DFT results

* Mo2W2S4Se3Te in Pm, 1 + 1 superlattice: r2SCAN+D3(BJ) mass density 7.362 g cm⁻³, average nearest-neighbor distance 2.460 Å, unit cell dimension a 5.630 Å, cell parameter along the b axis 3.258 Å, unit cell dimension c 12.94 Å, ∠(a, c) of the conventional cell 90.40 degrees
* antiperovskite CInTi3: PBEsol mass density 6.069 g cm⁻³, average nearest-neighbor distance 2.273 Å, unit cell dimension a 4.198 Å, average nearest-neighbor distance around In (CN = 12) 2.969 Å [experiment: a = 4.199 Å (perovskite)]
* Ba2Se3Sr2Te in #123, 1 + 1 superlattice: PBE mass density 4.678 g cm⁻³, average nearest-neighbor distance 3.295 Å, unit cell dimension a 6.591 Å, unit cell dimension c 6.655 Å, average nearest-neighbor distance around Ba (CN = 6) 3.306 Å, average nearest-neighbor distance around Sr (CN = 6) 3.306 Å
* GeSi in #51, 4 + 4 superlattice: PBE mass density 3.806 g cm⁻³, average nearest-neighbor distance 2.416 Å, unit cell dimension a 3.963 Å, cell parameter along the b axis 3.960 Å, unit cell dimension c 11.20 Å, average nearest-neighbor distance around Si (CN = 4) 2.399 Å